hexagonal WO₃ (space group P6/mmm, hexagonal), uniaxially strained by +1.6% along [0001] by HSE06@PBE -> calculated lowest direct band-gap energy E_dir 2.988 eV; vs measured: unstrained WO3 (P21/c): smallest direct gap 3.5 eV (direct optical gap, photoelectrochemical)
BeGeS₃ (space group R3m, rhombohedral), -2.4% (0001) biaxial strain, out-of-plane dimension fixed by PBE+D3(BJ) -> average nearest-neighbor distance 2.205 Å, shortest S–neighbor distance in the first coordination shell 1.929 Å, d_max from S to its first coordination shell 2.390 Å
Li₂HfWO₆ (space group R3, rhombohedral), uniaxially strained by +3.6% along [0001] by PBE -> mean ε_trans -1.004 %
K₃ClBr₂ (space group P6̄m2, hexagonal), constrained to the Tl₃ClBr₂ lattice by PBE -> calculated lowest direct band-gap energy E_dir 4.460 eV
AgIn (space group P4/mmm, tetragonal), biaxial ε∥ = -1%, (100) plane by PBE -> calculated bandgap energy 0.00 eV
SnSi5 (space group Imm2), -3% biaxial strain in the (001) plane by GFN1-xTB (tight binding) -> volume 22.6 Å^3/atom
K2Cd3Ga3 (space group R3m) by PW91 -> E_form 0.05 eV per atom
NaMn₃Ru₄O₁₂ (space group Im3̄, cubic) by PBE+U -> magnetic moment 0.30 μB per atom